Simulation summary

Q: What does DFT (PBEsol) give for La6In2N [Fm-3m]?
A: The E_form is -0.61 eV per atom.

Q: What does AM05 give for Zn3Al2S5Se [R3] (remark: doubtful: it includes the strain energy of another functional's geometry)?
A: The E_form is -0.82 eV per atom.

Task: estimate the vdW-DF3-opt2 result for C2H6Mg [P21/c].
Answer: E_form -0.11 eV per atom

Task: estimate the r2SCAN meta-GGA result for Ag9Al5Si [R3].
Answer: E_form 0.05 eV per atom

Task: estimate the rSCAN result for MgZn3Se2Te2 [P3m1] (remark: doubtful: it includes the strain energy of another functional's geometry).
Answer: E_form -0.76 eV per atom

Task: estimate the r2SCAN meta-GGA result for V5MnFe4 [P4/mmm] (remark: doubtful).
Answer: E_form -0.10 eV per atom

Task: estimate the DFT-LDA result for Ag8InSn2 [C2/m].
Answer: E_form -0.01 eV per atom

Task: estimate the HSE06 hybrid DFT result for B2 VRu [Pm-3m].
Answer: E_form -0.34 eV per atom

Q: What does SevenNet-l3i5 (machine-learned potential) give for SrCu [P63/mmc]?
A: The E_form is -0.12 eV per atom.

Experimentally, FeVO4 (P-1) has a formation enthalpy of -277.72 kcal/mol (298 K).
Task: estimate the DFT (PBEsol) result for FeVO4 [Cmmm] (remark: doubtful).
Answer: E_form -1.92 eV per atom

Task: estimate the PET-OMat-S (machine-learned potential) result for FeCoRuGe [P3m1] (P3m1 order with 33% unlike pairs).
Answer: E_form -0.14 eV per atom

Task: estimate the r2SCAN meta-GGA result for CdBeSSe [R3m].
Answer: E_form -0.80 eV per atom

Q: What does rev-vdW-DF2 give for ZrMo3Se6Te2 [P3m1]?
A: The E_form is -0.54 eV per atom.

Q: What does DFT (PBEsol) give for SnZnS2 [P-3m1]?
A: The E_form is -0.43 eV per atom.

Task: estimate the TM result for CaZnOS [P63mc].
Answer: E_form -1.91 eV per atom

Q: What does DFT-LDA give for PtGeTe [Pca21] (remark: doubtful: it includes the strain energy of another functional's geometry)?
A: The E_form is -0.50 eV per atom.